First-principles data

With r²SCAN+U+rVV10, we obtain for FeSb2F8 (P-1) an in-plane conduction-band effective mass of 2.5 m_0, an electron effective mass m_n* (density of states) of 4.6 m_0, a CB effective density of states at room temperature of 2.5e+20 per cm³, a ΔE to next CB (same spin) of 0.00 eV, a hole DOS mass m_dh of 22 m_0 and an effective density of states in the valence band at room temperature of 2.6e+21 per cm³.
Calculations on Pr3RuI3 (P21/m) with r²SCAN+rVV10 yield an E_f of -1.16 eV atom⁻¹.
With r²SCAN+rVV10, we obtain for Ag₃SnSe₂S₂ (C2, monoclinic) an elastic modulus c11 of 76.2 GPa, an elastic modulus c12 of 56.5 GPa, an elastic modulus c13 of 49.4 GPa, an elastic modulus c22 of 62.7 GPa, an elastic modulus c23 of 53.8 GPa and an elastic modulus c33 of 68.6 GPa.
Calculations on calcium magnesium nickel germanide (Ca₂MgNi₃Ge₄) (P-4m2, tetragonal) with r²SCAN yield a reflectivity (450 nm) of 35 %, a reflectivity (550 nm) of 53 %, a reflectivity (633 nm) of 58 % and a reflectivity (650 nm) of 59 %.
With r²SCAN+rVV10, we obtain for gold gallium telluride (AuGa₂Te₄) (P-42m, tetragonal) an ε_1 at 633 nm of 8.7 and an imaginary part of the relative permittivity at 633 nm of 3.8.
With r²SCAN, we obtain for the La-Cu compound La₂Cu₃ (Cmcm, orthorhombic) a 5d orbital population per La atom (occupied states) of 2.4, a mean energy of the filled lanthanum 5d states measured from the Fermi level of -1.92 eV, a 4f orbital population per La atom (occupied states) of 0.2, a mean energy of the filled lanthanum 4f states measured from the Fermi level of -1.70 eV, a 3d orbital population per Cu atom (occupied states) of 9.7 and a mean energy of the filled copper 3d states measured from the Fermi level of -3.21 eV.
Calculations on cerium magnesium nitride (CeMg₄N₄) (C2/m, monoclinic) with r²SCAN yield an electron effective mass m_n* (density of states) of 7.2 m_0, a CB effective density of states at room temperature of 4.9e+20 per cm³, an energy of the next conduction band above the lowest one of 0.05 eV, a m_h of 2.9 m_0, a hole DOS mass m_dh of 8.2 m_0 and an effective density of states in the valence band at room temperature of 5.9e+20 per cm³.
Calculations on the V-Mo-Ru compound V₃MoRu (C2/m, monoclinic) with r²SCAN yield a ρλ product along the least favorable axis of 10.3 ×10⁻¹⁶ Ω m².